Simulation summary

Calculations on an O vacancy with added 2 H near the interface of SiO2 on the polar faces of 4H-SiC (5.0 Å into a-SiO$_{2}$ from interface 1 (a-SiO$_{2}$ on Si-face (0001) 4H-SiC)) with r²SCAN (remark: one site in one model; one charge is only metastable; the passivant doesn't stay bonded at the defect; the same calculation in HSE06 missed its lab check) yield an ε(+4/+3) − E$_{VBM}$, 4H-SiC of -0.66 eV, an ε(+4/+2) − E$_{VBM}$, 4H-SiC of -1.84 eV, an ε(+3/+2) − E$_{VBM}$, 4H-SiC of -3.02 eV, an ε(+2/0) − E$_{VBM}$, 4H-SiC of -0.55 eV and an ε(+1/0) − E$_{VBM}$, 4H-SiC of -2.56 eV.